compound & symmetry & case & functional & average volume per atom [Å^3/atom] \\
\hline
RhRuHf2 & Fm-3m, #225 & - & r2SCAN+D3(BJ)+SOC & 16.8 \\
GaTa2C MAX phase & - & +2.4% equibiaxial strain in (0001) & r2SCAN+rVV10 & 14.4 \\
Ga2MnBaGe & P4/mmm, #123 & +1.2% equibiaxial strain in (100) & PBEsol & 20.7 \\
CrNi2Ag & P4/mmm & at 2.5 GPa & HSE06 & 12.1 \\
InCu4Au & P3m1, #156 & - & PET-OMAD-S (machine-learned potential) & 14.4 \\
AuPt & P6_3/mmc, #194 & - & MS2 & 15.8 \\
ordered Cs0.5Rb0.5In0.5Ga0.5O2 & I-4, #82 & - & MACE-MPA-0 (machine-learned potential) & 19.5 \\
ordered HgSe0.5Te0.5 & P3m1, #156 & - & LDA & 31.0 \\